PET-OMat-S+D3(BJ) (machine-learned potential) gives YClI$_{2}$ (space group C2/m, #12) an arithmetic mean of the Voigt and Reuss shear moduli of 4.93 GPa, an aggregate Young's modulus Y (VRH) of 12.76 GPa, a highest Γ-point phonon frequency of the simulation cell of 251.4 cm⁻¹ and a Poisson's ratio ν$_{H}$ in the Hill approximation of 0.295.
DFT-LDA predicts that SnPtS3Se (space group Cm) (+3% uniaxial strain along [001]) has a calculated lowest direct band-gap energy E$_{dir}$ of 0.886 eV.
CHGNet 0.3.0 (machine-learned potential) gives Mg$_{2}$LaHgP$_{3}$ (space group P6$_{3}$/mmc, #194) (-1.2% uniaxial strain parallel to [11-20]) an E$_{strain}$ of 0.539 meV/atom and a longitudinal stress in uniaxial tension (+) or compression (−) of -0.575 GPa.
HSE06 hybrid DFT predicts that Fr$_{2}$Li$_{2}$ZnCuPo$_{4}$ (space group C222, #21) has a heat of formation of -0.70 eV per atom.
GFN1-xTB (tight binding) predicts that B$_{2}$NP (space group I-42d, #122) (-3.6% (001) biaxial strain) has an E$_{strain}$ of 38.43 meV/atom and a direction-averaged in-plane stress σ$_{ip}$ (positive for tension) of -20.73 GPa.
PET-MAD-S 1.6 (machine-learned potential) gives HfTiGe$_{2}$ (space group R-3m, #166) a C$_{44}$ of 106.0 GPa, a Poisson's ratio ν$_{H}$ in the Hill approximation of 0.284, a longitudinal wave velocity of the polycrystalline aggregate of 4.800 km s⁻¹, a shear sound speed (polycrystalline) of 2.638 km s⁻¹ and an elastic Debye temperature θ$_{D}$ of 332.5 K.
DFT (PBEsol) gives Ga5As4Sb (space group I-4m2) a cell volume per atom of 23.8 Å3/atom.
HSE12 gives CdPt$_{5}$Sb (space group P4/mmm, #123) (remark: without LO-TO splitting) a highest phonon wavenumber at q = 0 (without LO–TO splitting) of 212 cm⁻¹.